Formula; Symmetry; System; measured; Method; Remark; Result
CuFeSb; P4/nmm, no. 129; -; -; DFT (r2SCAN); -; calculated band gap 0.00 eV
HfNbSe2Te2; C2/m; -0.5% biaxial strain in the (100) plane; -; hybrid DFT (HSE06); -; density of states within about 0.2 eV of the Fermi energy 0.335 states/eV per atom
Ge₂Sb₂Se₅; Cm, no. 8; +1.5% strain along [100], no Poisson relaxation; -; DFT (r2SCAN); doubtful: the cells may differ in a second way, such as a distortion that only some of them made, so their differences needn't come from the stated change; calculated band gap 0.16 eV
NbNi₅; F4̄3m, no. 216; pressurized to 3 GPa; -; TM; -; average volume per atom 11.4 Å3/atom
PdIn₅; P4/mmm, no. 123; +1.5% uniaxial deformation along [110]; -; DFT (PBEsol); -; "density of states within about 0.2 eV of the Fermi energy 0.378 states/eV per atom; elastic strain energy 0.804 meV atom⁻¹; tension-positive uniaxial stress 0.683 GPa"
Ta3Nb2Rh; P4/mmm; -0.75% biaxial strain in the (001) plane; -; DFT (r2SCAN); -; "density of states within about 0.2 eV of the Fermi energy 0.806 states/eV per atom; elastic strain energy 1.969 meV atom⁻¹; average in-plane stress (σxx + σyy)/2 (tensile > 0) -2.346 GPa"
Nb₄CrOsB₄; P4/m, no. 83; -; -; DFT (r2SCAN); -; calculated band gap 0.00 eV
PuPd₂Si₂; I4/mmm, no. 139; +2.4% (110) biaxial strain; -; LDA (VWN); -; calculated band gap 0.00 eV
Y₂O₃; Pbca, no. 61; -; Y2O3 (cubic, Ia-3): static permittivity = 15; DFT (PBEsol); -; static k value 17.7
YOI; R3̄m, no. 166; +2.4% (0001) biaxial strain; -; v2-sregTM; -; calculated smallest valence-to-conduction band gap at the same k-point 2.575 eV
CH4N2S; Pmc21; -; -; HSE06+D3; doubtful; mh* (harmonic average over directions) 1.550 m₀
CaAt₂; P3̄m1, no. 164; +3% (0001) biaxial strain; -; LDA (VWN); -; mh* (harmonic average over directions) 0.550 m₀
InGa3Se4Te2; Cm; -; -; DFT (PBEsol); -; heat of formation -0.43 eV/atom
CoTi₂O₄; Fd3̄m, no. 227; -; -; BEEF-vdW; doubtful; magnetic moment per atom 0.15 μB per atom
La2CuN3; Immm; +1.2% biaxial strain in the (100) plane; -; MACE-MPA-0 (machine-learned potential); -; "elastic strain energy 3.741 meV atom⁻¹; average in-plane stress (σxx + σyy)/2 (tensile > 0) 3.261 GPa"
BaSrRh₂O₆; P3m1, no. 156; -; -; SevenNet-l3i5 (machine-learned potential); -; K0 57 GPa